Calculated properties

| Compound | Space group | Method | Result | experiment |
|---|---|---|---|---|
| BiCrO4 | No. 14 | r2SCAN+U+rVV10 shifted to the HSE06 gap | refractive index at 589 nm (at 21° from c) 2.47; refractive index at 589 nm (at 58° from a) 2.63; refractive index at 589 nm (along b) 2.78 | - |
| CsGaHfCl6 | P-31c | r2SCAN+rVV10 shifted to the HSE06 gap | refractive index at 589 nm (across c) 1.85; refractive index at 589 nm (along c) 1.75 | - |
| K3LiP2O7 | No. 20 | r2SCAN shifted to the HSE06 gap | refractive index at 589 nm (along a) 1.55; refractive index at 589 nm (along b) 1.55; refractive index at 589 nm (along c) 1.54 | - |
| RbYSi2O6 | C2/c | r2SCAN shifted to the HSE06 gap | refractive index at 589 nm (at 26° from c) 1.66; refractive index at 589 nm (along b) 1.70; refractive index at 589 nm (at 37° from a) 1.70 | - |
| Y2BeAlBO7 | No. 4 | r2SCAN shifted to the HSE06 gap | refractive index at 589 nm (at 3° from a) 1.79; refractive index at 589 nm (along b) 1.81; refractive index at 589 nm (nearly perpendicular to the ab plane) 1.82 | - |
| ilmenite-type AgSbO3 | - | r2SCAN shifted to the HSE06 gap | refractive index at 589 nm (across c) 2.07; refractive index at 589 nm (along c) 2.10 | - |
| H3PO4 | No. 14 | r2SCAN+rVV10 shifted to the HSE06 gap | refractive index at 589 nm (at 42° from c) 1.51; refractive index at 589 nm (along b) 1.52; refractive index at 589 nm (at 47° from a) 1.54 | refractive index = 1.505 (at 589 nm, greatest principal value) |
| RbLaMgS3 | No. 63 | r2SCAN+rVV10 shifted to the HSE06 gap | refractive index at 589 nm (along a) 2.19; refractive index at 589 nm (along b) 2.06; refractive index at 589 nm (along c) 2.15 | - |
| Rb2K3NpO6 | No. 12 | r2SCAN shifted to the HSE06 gap | refractive index at 589 nm (at 18° from a) 1.82; refractive index at 589 nm (along b) 1.82; refractive index at 589 nm (at 40° from c) 1.84 | - |
| K2Pu2HfSe6 | No. 12 | r2SCAN+rVV10 shifted to the HSE06 gap | refractive index at 589 nm (perpendicular to the ab plane) 2.23; refractive index at 589 nm (at 32° from b) 2.68; refractive index at 589 nm (at 32° from a) 2.76 | - |
| ZnCoAs2O7 | No. 14 | r2SCAN+U shifted to the HSE06 gap | refractive index at 589 nm (at 44° from c) 1.83; refractive index at 589 nm (at 20° from a) 1.87; refractive index at 589 nm (along b) 1.88 | - |
| Ba3Sc2(PO4)4 | No. 14 | r2SCAN shifted to the HSE06 gap | refractive index at 589 nm (along b) 1.70; refractive index at 589 nm (at 3° from a) 1.70; refractive index at 589 nm (nearly perpendicular to the ab plane) 1.72 | - |
| Rb2HfIBr5 | No. 107 | r2SCAN+rVV10 shifted to the HSE06 gap | refractive index at 589 nm (across c) 1.97; refractive index at 589 nm (along c) 2.00 | - |
| InGaHfCl6 | No. 149 | r2SCAN+rVV10 shifted to the HSE06 gap | refractive index at 589 nm (across c) 2.11; refractive index at 589 nm (along c) 1.99 | - |
| Na2MgPo2 | No. 72 | r2SCAN+rVV10 shifted to the HSE06 gap | refractive index at 589 nm (along a) 2.84; refractive index at 589 nm (along b) 2.79; refractive index at 589 nm (along c) 2.81 | - |
| CsTl2GaF6 | No. 166 | r2SCAN shifted to the HSE06 gap | refractive index at 589 nm (across c) 1.66; refractive index at 589 nm (along c) 1.65 | - |
| YPaGe2O8 | No. 119 | r2SCAN shifted to the HSE06 gap | refractive index at 589 nm (across c) 1.93; refractive index at 589 nm (along c) 2.02 | - |
| C9H5Cl2NO | No. 13 | r2SCAN+rVV10 shifted to the HSE06 gap | refractive index at 589 nm (along b) 1.75; refractive index at 589 nm (nearly perpendicular to the ab plane) 2.10; refractive index at 589 nm (at 4° from a) 2.18 | - |
| In5Cl9 | R-3c | r2SCAN+rVV10 shifted to the HSE06 gap | refractive index at 589 nm (across c) 2.12; refractive index at 589 nm (along c) 2.10 | - |
| RbNa2RhH6 | P-3m1 | r2SCAN shifted to the HSE06 gap | refractive index at 589 nm (across c) 1.74; refractive index at 589 nm (along c) 1.76 | - |
| CsCO2F | P21/m | r2SCAN shifted to the HSE06 gap | refractive index at 589 nm (at 18° from c) 1.38; refractive index at 589 nm (at 38° from a) 1.46; refractive index at 589 nm (along b) 1.53 | - |
| V2Br3Cl3 | No. 1 | r2SCAN+U+rVV10 shifted to the HSE06 gap | refractive index at 589 nm (at 30° from b) 2.01; refractive index at 589 nm (at 60° from b) 2.05; refractive index at 589 nm (at 30° from a) 2.25 | - |
| Pb4SBr6 | Cm | r2SCAN+rVV10 shifted to the HSE06 gap | refractive index at 589 nm (nearly perpendicular to the ab plane) 2.55; refractive index at 589 nm (at 4° from a) 2.59; refractive index at 589 nm (along b) 2.62 | - |
| PbGe(BO3)2 | R-3 | r2SCAN shifted to the HSE06 gap | refractive index at 589 nm (across c) 1.95; refractive index at 589 nm (along c) 1.90 | - |